Computed values

- Co–Zn pair (neutral atoms, isolated), lowest electronic state found, relative to the separated-atom limit: scalar-relativistic r2SCAN (remark: not checked against measurements; r2SCAN's free Co atom has a configuration that isn't the lowest in CCSD(T)) interaction energy (0.9 Å apart) 144.1 eV, interaction energy (1 Å apart) 87.86 eV, interaction energy (1.1 Å apart) 54.37 eV, interaction energy (1.2 Å apart) 34.22 eV, interaction energy (1.3 Å apart) 21.68 eV, interaction energy (1.4 Å apart) 13.64 eV
- clean (100)-oriented tungsten surface, one impact of a neutral 15 eV He atom, normal incidence, impact parameters 1.41 and 1.74 Å to two top-layer W atoms, slab at 0 K, depth measured from the topmost host atom, positive inward: r2SCAN molecular dynamics (remark: one trajectory, not a mean) gain in potential energy (at 0.5 fs) 0.05 eV, gain in potential energy (at 2.9 fs) 0.19 eV, gain in potential energy (at 5.4 fs) 0.55 eV, gain in potential energy (at 7.8 fs) 1.46 eV, gain in potential energy (at 10.5 fs) 3.98 eV, gain in potential energy (at 13.5 fs) 6.43 eV
- the gas-phase reaction HfCp(NMe2)3 + H2O → HfCp(NMe2)2(OH) + HNMe2: CCSD(T)//PBE0-D3(BJ) (remark: not checked against measurements; the reactants first form a complex; the barrier from the reactants' complex may be much higher) activation enthalpy at 298 K (one step, from separated reactants) -9.7 kJ/mol
- bare (-111) surface of monoclinic HfO2, C atom (in C9H24HfN3; bonded to 2 H, N and C; one of 3 alike) of the adsorbed product of the step Hf(NEtMe)4 → Hf(NEtMe)3* + NEtMe*, adsorption density 0.76 nm⁻²: PBEsol ΔSCF on r2SCAN+rVV10 geometries (remark: its lab check passed, but had no case like this; the product may have lower forms) core-level C 1s binding energy (from the vacuum level of the adsorbate-free surface, calibrated to one measured line) 291.01 eV